crystal; symmetry; system; method; remark; result
alpha-AlF3; R-3c; interstitial Ti; DD-RSH-CAM; the guest may have taken a host atom's site; distance between Ti and its nearest neighbor F in the +4 charge state 1.76 Å
fluorite CaF2; -; Ti at an interstitial site (Ti_i); r2SCAN meta-GGA; the guest may have taken a host atom's site; "distance between Ti and its nearest neighbor F in the +4 charge state 1.90 Å; distance between Ti and its nearest neighbor F in the +3 charge state 1.96 Å"